Calculated properties

r²SCAN predicts that Ag2InAlO4 (space group R-3m) has a density of 7.10 g/cm³, an E_compound − E_competing phases of 171 meV atom⁻¹ and an E_coh of 4.43 eV per atom. r²SCAN gives BaCu3O5Sb (space group C2/c) a formation energy from the elements of -1.44 eV per atom. r²SCAN predicts that Cu3O4Ta (space group I-4) has a formation energy from the elements of -1.60 eV per atom. r²SCAN+rVV10 predicts that Au2TaTe4 (space group I-42m) has a net magnetic moment μ of 0.00 μB per atom.